r²SCAN ΔSCF predicts that an O atom (bonded to 1 Ti at 1.92 Å, 1 Mo at 2.01 Å and 1 Hf at 2.05 Å; bonded to the added Ti; 1.9 Å into the monoclinic HfO2(010) from the electrode's outer plane) at Ti on Hf's site (3.2 Å into the monoclinic HfO2(010) from the electrode's outer plane) in a stack of monoclinic HfO2(010) between Mo(110) electrodes with 5.6 more O per nm² (remark: atoms' shifts narrowly missed their lab check; one small model of the interface) has a XPS binding-energy shift of O 1s from the same atom's defect-free value of -0.02 eV. r²SCAN ΔSCF predicts that an O atom (of a hydroxyl; neighbours Ga at 1.90 Å (which has 4 O), In at 2.24 Å (6 O), In at 2.57 Å (4 O); H at 0.989 Å; 0.99 Å from the defect) at interstitial H (charge -1; as a hydroxyl; nearest metals Ga at 2.4 Å, Ga at 2.8 Å, Zn at 2.8 Å, In at 2.9 Å and In at 3.1 Å) in amorphous mixed oxide of indium, gallium and zinc in the atomic proportions 2:3:1 (remark: a learned potential made the glass; it may ionize in a larger cell; metals trap two of the electrons, and in HSE06 such forms are almost never as stable as charge +1; includes a lasting rearrangement of the glass; without the cell's charged background, about 0.2 eV higher per unit of positive charge) has an O 1s XPS binding energy shift vs. the mean over O atoms in the defect-free film of 1.57 eV. LAK ΔSCF on r²SCAN geometries gives an O atom (neighbours Zn at 1.90 Å (which has 4 O), Zn at 1.92 Å (3 O), In at 2.22 Å (5 O), Zn at 2.27 Å (5 O); 3.02 Å from the defect) at interstitial H (charge -1; as H on metal; nearest metals Zn at 1.6 Å, Zn at 1.6 Å, In at 2.9 Å, In at 2.9 Å and In at 3.2 Å) in amorphous In-Zn-O with In:Zn = 1:1 (remark: not checked against measurements; a learned potential made the glass; usually not the lowest form at this charge; includes a lasting rearrangement of the glass; without the cell's charged background, about 0.2 eV higher per unit of positive charge) an O 1s XPS binding energy shift vs. the mean over O atoms in the defect-free film of -0.13 eV. HSE06 ΔSCF predicts that an O atom (bonded to 1 Ga at 1.95 Å, 1 W at 1.96 Å and 1 Zn at 2.00 Å; bonded to the added W; 1.6 Å into the amorphous InGa3Zn2O8 from the interface) at W on Ga's site with added H (charge +4; 2.5 Å into the amorphous InGa3Zn2O8 from the interface) in a stack of a-Al2O3/a-InGa3Zn2O8 stack (remark: atoms' shifts narrowly missed their lab check; one small model of the interface; includes a wider rearrangement of the stack; an unsure alignment; a lower structure may be missing) has an O 1s core-level shift with respect to the mean binding energy in the interior of a-InGa3Zn2O8 without the defect of 0.73 eV.